{"formula": "reaction Rh(Me-amd)(CO)2* → Rh(Me-amd)(CO)* + CO* on Rh(111) precovered with 6.4 CH3 per nm²", "case": "1.57 nm² cell, Me-amd: N,N'-dimethylacetamidinate", "xc": "harmonic transition-state theory on optB88-vdW//rev-vdW-DF2", "remark": "the same calculation in rev-vdW-DF2 missed its lab check on clean surfaces' barriers; the saddle has no imaginary mode on a rigid slab; may be too fast, as any rise to the separated fragments isn't counted", "log10 k_f(200 °C) in s⁻¹": 12.7, "log10 k_f(300 °C) in s⁻¹": 12.8, "log10 k_f(400 °C) in s⁻¹": 12.8}
{"formula": "surface step CHCHCCHCCH* + O* → CHCHCCHCC* + OH* on the (100) face of iridium", "xc": "harmonic transition-state theory on r2SCAN+rVV10//rev-vdW-DF2", "remark": "the same calculation in rev-vdW-DF2 missed its lab check on barriers", "log10 of the forward rate constant in site⁻¹ s⁻¹ at 200 °C and unit coverages": 2.3, "log10 of the forward rate constant in site⁻¹ s⁻¹ at 300 °C and unit coverages": 4.2, "log10 of the forward rate constant in site⁻¹ s⁻¹ at 400 °C and unit coverages": 5.5, "log10 of the site-normalized backward rate constant in s⁻¹ at unit coverages, 300 °C": 4.4}
{"formula": "reaction RuCp2* + O* → Ru(cyclo[CCHCHCHCH])(Cp)* + OH* on Ru(10-15) precovered with 8.9 O per nm²", "case": "1.69 nm² surface supercell", "xc": "harmonic transition-state theory on r2SCAN+rVV10//rev-vdW-DF2", "remark": "the same calculation in rev-vdW-DF2 missed its lab check on clean surfaces' barriers; the layer rearranges into a higher form than its reference, and a lower one may exist; an adsorbate's ring lies on the surface, and has nearly left its metal; the layer rearranges into a lower form than its reference; the layer has a lower arrangement that the search missed; the barrier may be far too high, as the path may not begin at the reactant's lowest pose; the search may have missed a lower arrangement of the layer; may be too fast, as any rise to the separated fragments isn't counted", "log10 of the forward rate constant in site⁻¹ s⁻¹ at 200 °C and unit coverages": -7.3, "log10 of the forward rate constant in site⁻¹ s⁻¹ at 300 °C and unit coverages": -3.9, "log10 of the forward rate constant in site⁻¹ s⁻¹ at 400 °C and unit coverages": -1.4}
{"formula": "reaction Mo(PhEt)2* + O* → Mo(cyclo[C(CHCH3)CHCHCHCHCH])(PhEt)* + OH* on Mo(321) precovered with 7.8 O per nm²", "case": "1.67 nm² cell, PhEt: ethylbenzene", "xc": "harmonic transition-state theory on r2SCAN+rVV10//rev-vdW-DF2", "remark": "the same calculation in rev-vdW-DF2 missed its lab check on clean surfaces' barriers; a pose with a barely broken bond is lower; an adsorbate's ring lies on the surface, and has nearly left its metal; an adsorbed state may be short-lived; the layer rearranges into a higher form than its reference, and a lower one may exist; the barrier may be far too high, as the path may not begin at the reactant's lowest pose; only an estimate, as no saddle converged; may be too fast, as any rise to the separated fragments isn't counted", "log10 of the forward rate constant in site⁻¹ s⁻¹ at 200 °C and unit coverages": -8.3, "log10 of the forward rate constant in site⁻¹ s⁻¹ at 300 °C and unit coverages": -4.7, "log10 of the forward rate constant in site⁻¹ s⁻¹ at 400 °C and unit coverages": -2.1}